{"formula": "orthorhombic Hf2O", "sg": "Pnnm", "xc": "r²SCAN+D3(BJ)", "formation energy from the elements [eV per atom]": -1.92}
{"formula": "ZrTiPd2Si4", "sg": "Pm", "case": "Ge substituting for Si (site 4 of 4), 12.5% Ge", "xc": "DFT-r2SCAN", "density of electronic states g(E) within roughly 0.4 eV on either side of the Fermi level [states/eV per atom]": 0.411}
{"formula": "monoclinic InSiS3", "sg": "C2/m", "case": "2D form, 1 monolayer", "xc": "PBEsol+D3(BJ)", "hole effective mass (harmonic mean over directions) [m_0]": 0.827}
{"formula": "hexagonal Sn2Zn3CuPt", "sg": "P63/mmc", "case": "neutral tin monovacancy (V_Sn), 42-atom simulation cell", "xc": "DFT-r2SCAN", "density of electronic states g(E) within roughly 0.4 eV on either side of the Fermi level [states/eV per atom]": 0.254}
{"formula": "monoclinic WTaS3Se", "sg": "Pm", "case": "tellurium incorporated on the sulfur sublattice (Te_S) (site 6 of 6), 1/12 substitution", "xc": "SOGGA", "remark": "doubtful: the cells may differ in a second way, such as a distortion that only some of them made, so their differences needn't come from the stated change", "density of electronic states g(E) within roughly 0.4 eV on either side of the Fermi level [states/eV per atom]": 0.453}
{"formula": "tetragonal Au4NiY5(101)", "sg": "P4/mmm", "case": "13.8 Å thick film", "xc": "r²SCAN+rVV10", "density of electronic states g(E) within roughly 0.2 eV on either side of the Fermi level [states/eV per atom]": 0.657}
{"formula": "cubic SnTiSr2O6", "sg": "Fm-3m", "xc": "DFT-PBEsol", "cell volume per atom [Å³/atom]": 12.6}
{"formula": "rhombohedral MgCs4P2", "sg": "R-3m", "xc": "PET-OMAD-S+D3(BJ) (machine-learned potential)", "single-crystal elastic constant C44 [GPa]": 4.48, "highest Γ-point phonon frequency of the simulation cell [cm⁻¹]": 477.0, "polycrystalline Poisson's ratio ν (Hill average)": 0.321, "polycrystalline longitudinal sound velocity [km s⁻¹]": 2.586, "speed of sound (shear waves, polycrystal) [km s⁻¹]": 1.327, "θD from the mean sound velocity [K]": 128.3}
{"formula": "tetragonal NbTiGe", "sg": "I4/mmm", "xc": "vdW-DF2", "remark": "doubtful: it includes the strain energy of another functional's geometry", "formation energy from the elements [eV per atom]": -0.30}
{"formula": "monoclinic ordered PbS0.75Se0.125Te0.125", "sg": "P2/m", "xc": "DFT-r2SCAN", "unit cell dimension a [Å]": 7.431, "b-axis length [Å]": 4.293, "cell parameter along the c axis [Å]": 14.23}
{"formula": "cubic Ni2Mg", "sg": "Fd-3m", "xc": "AM05", "density of electronic states g(E) within roughly 0.4 eV on either side of the Fermi level [states/eV per atom]": 0.893}
{"formula": "monoclinic Sn3In3Au4Sb2", "sg": "Cm", "case": "neutral gold monovacancy (V_Au) (next to 5 In and 3 Sb), 36-atom supercell, elemental reference states", "xc": "DFT-HSE06", "remark": "doubtful: it includes the strain energy of another functional's geometry", "E_form [eV]": 0.79}
{"formula": "Co2Pd3Ni4", "sg": "C2/m", "xc": "DFT-PBEsol", "density of electronic states g(E) within roughly 0.2 eV on either side of the Fermi level [states/eV per atom]": 1.112, "spin polarisation near the Fermi level [%]": -72.47, "largest local spin magnetic moment μ_spin [Bohr magnetons]": 1.909}
{"formula": "Mn4AlZn3", "sg": "I4/mmm", "xc": "MACE-MPA-0 (machine-learned potential)", "VRH shear modulus G [GPa]": 63.81, "VRH Young's modulus [GPa]": 161.2, "highest Γ-point phonon frequency of the simulation cell [cm⁻¹]": 291.5, "MnAl–MnZn mixing energy (P4/mmm endmembers as reference) [meV atom⁻¹]": 3.478, "polycrystalline Poisson's ratio ν (Hill average)": 0.263, "polycrystalline longitudinal sound velocity [km s⁻¹]": 5.390}
{"formula": "triclinic Ag2BeSiTe3Se", "sg": "P1", "xc": "DFT-r2SCAN", "hole effective mass (harmonic mean over directions) [m_0]": 0.275, "median of the energy distribution of optical transitions [eV]": 4.420, "BeAg2SiTe4–BeAg2SiSe4 mixing energy (I-4 endmembers as reference) [meV atom⁻¹]": 10.2}
{"formula": "orthorhombic RbH2OF(010)", "sg": "Pnma", "case": "8.3 Å thick film", "xc": "HISS", "theoretical direct band gap [eV]": 7.852}